Calculations on orthorhombic MnRh$_3$In$_2$ (Cmmm, #65) with r²SCAN yield a resistivity times mean free path along worst axis of 25.8 ×10⁻¹⁶ Ω m² and a spin polarisation of current of 16 %. With HSE06, we obtain for CePaAsN2 (I4mm) a calculated least direct gap of 0.83 eV, a calculated band gap with spin-orbit coupling of 0.50 eV and a calculated least direct gap with spin-orbit coupling of 0.59 eV. Calculations on tetragonal Sc$_2$CoPt$_3$Si$_4$ (P$\bar{4}$m2, #115) with r²SCAN yield a nearest neighbours (Pt–Si) of 2.36 Å, a nearest neighbours (Co–Si) of 2.38 Å and a nearest neighbours (Sc–Si) of 2.91 Å. Calculations on monoclinic Sr$_4$AgSn (C2/c, #15) with r²SCAN yield a volume of 41 Å³ per atom. With r²SCAN, we obtain for rhombohedral Rb$_4$TlLa$_3$O$_8$ (R$\bar{3}$m, #166) a field gradient Vzz (Tl) of 8.64 ×10²¹ V/m², a field gradient's asymmetry (Tl) of 0.00, a field gradient Vzz (La) of 19.0 ×10²¹ V/m², a field gradient's asymmetry (La) of 0.02, a quadrupole coupling size (La) of 94.6 MHz and a highest NQR line (La) of 20.3 MHz. With r2SCAN+rVV10, we obtain for triclinic C$_{10}$H$_{14}$N$_2$O$_2$S (P$\bar{1}$, #2) a bulk modulus of 11 GPa. With r2SCAN+rVV10, we obtain for orthorhombic Rb$_2$AgH$_3$ (Fmmm, #69) an electrons per atom (filled shells, Rb 4p) of 6.0, a band centre from the valence band top (filled shells, Rb 4p) of -11.11 eV, an electrons per atom (filled shells, Ag 4d) of 9.9, a band centre from the valence band top (filled shells, Ag 4d) of -3.45 eV, an electrons per atom (filled shells, H 1s) of 1.5 and a band centre from the valence band top (filled shells, H 1s) of -2.09 eV. Calculations on La4SiTe3 (P2/c) with r2SCAN+rVV10 yield a band centre from the Fermi level (filled shells, Te 5s) of -11.99 eV, an electrons per atom (filled shells, Te 5p) of 4.4 and a band centre from the Fermi level (filled shells, Te 5p) of -3.72 eV.